First-principles data

crystal	symmetry	case	theory	remark	result	experimental value
YZnGa3	-	slab cut parallel to the (100) plane, ~8 Å thick, outermost Ga replaced by Al	HSE06	doubtful	density of states within about 0.2 eV of the Fermi level 0.256 states/eV per atom	-
Ir4CoAl5(101) surface	P4/mmm, tetragonal	11.6-Å-thick slab	r2SCAN	-	net magnetic moment 0.0 μB/atom	-
Nb4Mo	-	slab cut parallel to the (110) plane, ~10 Å slab cut parallel to {310} of the cubic parent structure, with Ni occupying the outermost Nb sites	PBEsol	-	mean distance to the nearest neighbour 2.606 Å; height between the outermost atoms 8.085 Å; distance from a replaced site to the nearest atom of the rest of the film 2.530 Å	-
Cs4PtO4	-	slab cut parallel to the (010) plane, thickness: approx. 13 Å, indexing: ordered cell, substitution: S for outermost O	PBEsol	-	mean distance to the nearest neighbour 2.367 Å; height between the outermost atoms 13.75 Å; distance from a replaced site to the nearest atom of the rest of the film 2.347 Å	-
GaAl7P4As4	P1, triclinic	-	HSE06	-	calculated widest gap near the Fermi level 2.047 eV; calculated gap between filled and empty levels 2.047 eV	-
Ru2Co5	-	slab cut parallel to the (0001) plane, t_film ≈ 14 Å, surface ∥ parent {111}_cubic	HSE06	-	density of states within about 0.2 eV of the Fermi level 0.469 states/eV per atom; spin polarisation near the Fermi level -32.97 %; largest spin moment on one atom 2.133 μB	-
NaAgF2	P63/mmc, hexagonal	-	HSE06	-	calculated widest gap near the Fermi level 3.485 eV; calculated gap between filled and empty levels 3.485 eV	-
FeRhCoGa(110) surface	F-43m, cubic	4.1-Å-thick slab	PBEsol	-	density of states within about 0.2 eV of the Fermi level 0.846 states/eV per atom; largest spin moment on one atom 2.956 μB	-
Co5RhNi5	P1	-	MACE-MPA-0 (machine-learned potential)	-	bulk modulus 215 GPa	-
IrRhZnSi	F-43m	(110) surface, 8.4 Å film	BEEF-vdW	-	calculated band gap 0.0 eV	-
Ta2Nb2W5	Immm	-	PBEsol	-	volume 16 Å³/atom	-
Ca2Pt2Ga	P-1, triclinic	-	PBEsol	-	density of states within about 0.4 eV of the Fermi level 0.359 states/eV per atom	-
NaCoNi2O6	C2/m	Cl substituting for O (site 1 of 2), 1 in 30	SOGGA	-	calculated widest gap near the Fermi level 0.305 eV; calculated gap between filled and empty levels 0.305 eV	-
Mg4PtCu	I422	(100) surface, 12.8 Å film	HSE12s	-	work function 3.4 eV	-
Pd3Cu13	Amm2, orthorhombic	neutral Pd antisite on the Cu site (PdCu) (site 3 of 7), calculated in a cell of 32 atoms	r2SCAN	-	mean outward shift of the defect site's first shell of neighbours 0.035 Å; largest shift of a host atom 0.058 Å	-
Mg3Nb6O11	P-3m1	Sc substituting for Mg (4-fold site), 1 in 6	PBEsol	-	calculated gap between filled and empty levels 0.000 eV	-
Mn4FeRu3Ni4Ga4	P-43m, cubic	-	PBEsol	-	energy of mixing from MnRuNiGa and MnFeNiGa in the F-43m structure -1.749 meV/atom; shear modulus (Hill average) 87.81 GPa; Young's modulus (Hill average) 231.2 GPa; highest zone-centre vibration of the computed cell 285.5 cm⁻¹; Poisson's ratio (Hill average) 0.316; longitudinal speed of sound in a polycrystal 5.931 km/s	-
TiCoNiGa	F-43m, cubic	Hf atom occupying a Ti lattice site (HfTi), 1 in every 8 substituted	PET-OMat-S (machine-learned potential)	-	substitution energy 0.1 eV	-
YScAs	P4/nmm	(100) surface, 10.2 Å film	PBEsol	-	density of states within about 0.2 eV of the Fermi level 1.050 states/eV per atom	-
HfZr5TiN7	Cm, monoclinic	P atom occupying a N lattice site (PN) (site 2 of 7), 1 in every 21 substituted	r2SCAN+SOC	doubtful: it includes the strain energy of another functional's geometry	substitution energy 2.6 eV	-
TiPdNiGa	F-43m	neutral Pd vacancy, 32-atom cell, from the pure elements	PBEsol	-	formation energy 1.2 eV	-
YCo2In(001) surface	Pmma, orthorhombic	21.2-Å-thick slab	HSE06	-	net magnetic moment 0.9 μB/atom	-
WC-type ZrSe	-	-	r2SCAN	-	elastic constant C44 121.4 GPa; Poisson's ratio (Hill average) 0.241; longitudinal speed of sound in a polycrystal 5.732 km/s; transverse speed of sound in a polycrystal 3.349 km/s; elastic Debye temperature 406.5 K	-
galena (PbS)	-	Se atom occupying a S lattice site (SeS), 12.5% Se doping	M06-HF	-	calculated widest gap near the Fermi level 5.338 eV; calculated gap between filled and empty levels 5.338 eV	undoped PbS (galena, Fm-3m): band gap = 0.4 eV